First-principles data

With r²SCAN, we obtain for Hf2NiSi2 (C2/m) a volume of 15.5 Å³ per atom.
With r²SCAN, we obtain for NiAu (P4/nmm) a volume of 14.1 Å³ per atom.
Calculations on HfTiSiGeO8 (Imm2) with HSE06 yield a volume of 10.0 Å³ per atom.
Calculations on CuInSnSe₄ (I4̄) with PBEsol yield a volume of 25.7 Å³ per atom.
With PBEsol, we obtain for Au₈Ag₃Ga₂ (Cmmm) a volume of 18.3 Å³ per atom.
Calculations on TiVRh₂ (P4/mmm) with r²SCAN yield a volume of 14.1 Å³ per atom.
Calculations on LaCo₃Rh₂ (Cmmm) with MACE-MPA-0 (machine-learned potential) yield a volume of 16.0 Å³ per atom.
With HSE06, we obtain for MgCdGa₇ (Imm2) a volume of 19.0 Å³ per atom.
With r²SCAN, we obtain for Ag₄PtCu₃ (C2/m) a volume of 15.0 Å³ per atom.
Calculations on ZrTi₂V (P4/mmm) with PBEsol yield a volume of 17.0 Å³ per atom.
Calculations on La2Mn4RhB4 (Fmmm) with r²SCAN yield a volume of 13.5 Å³ per atom.
Calculations on InBiTe2 (Cm) with MACE-MPA-0 (machine-learned potential) yield a volume of 35.8 Å³ per atom.
With PBEsol, we obtain for Si₃CSn₂ (Cm) a volume of 20.1 Å³ per atom.
Calculations on TaPt (Cmcm) with PET-MAD-S 1.6 (machine-learned potential) yield a volume of 16.5 Å³ per atom.
Calculations on Zr₈Cr₂FePt (C222) with MACE-MPA-0 (machine-learned potential) yield a volume of 19.7 Å³ per atom.
With PET-OMat-S (machine-learned potential), we obtain for BIn₃Sb₂As₂ (Cmm2) a volume of 28.0 Å³ per atom.
Calculations on TaFeGa5 (P4/mmm) with PET-OMat-S (machine-learned potential) yield a volume of 15.7 Å³ per atom.
Calculations on Y₆AsBi₄Sb (C2) with PBEsol yield a volume of 28.8 Å³ per atom.
With MACE-MPA-0+D3(BJ) (machine-learned potential), we obtain for chalcopyrite copper gallium telluride (I4̄2d) a volume of 27.1 Å³ per atom.
With HSE06, we obtain for Os₂SiGe (P2₁) a volume of 14.0 Å³ per atom.
Calculations on In₄AlN₃P₂ (R3m) with r2SCAN+rVV10 yield a volume of 17.9 Å³ per atom.
Calculations on Ag4Cu3 (I4/mmm) with r²SCAN yield a volume of 14.8 Å³ per atom.
With PET-OMat-S (machine-learned potential), we obtain for Ca₂HfIr₃ (P6₃/mmc) a volume of 19.6 Å³ per atom.
With PET-OMat-S (machine-learned potential), we obtain for SrLaCuTe₃ (P2₁/m) a volume of 33.6 Å³ per atom.
Calculations on ThTlAuSeS₂ (Cmcm) with PET-OMat-S (machine-learned potential) yield a volume of 28.2 Å³ per atom.
Calculations on NaNi₂In₂ (P1̄) with r2SCAN+rVV10 yield a volume of 19.5 Å³ per atom.
With r²SCAN, we obtain for SnGeSi₇C₃ (Cm) a volume of 15.7 Å³ per atom.
Calculations on Cs2CuBrCl6 (I4/mmm) with PBEsol yield a volume of 29.1 Å³ per atom.
Calculations on SrMgBi₂ (I4/mmm) with PBEsol yield a volume of 30.8 Å³ per atom.
Calculations on Mg2ZnCdS3Se (P4/mmm) with AM05 yield a volume of 18.9 Å³ per atom.
Calculations on V₃Mo₂Sn (Cmmm) with r²SCAN yield a volume of 15.2 Å³ per atom.
With r2SCAN+rVV10, we obtain for CdSn₂Se₂S (I4/mmm) a volume of 25.1 Å³ per atom.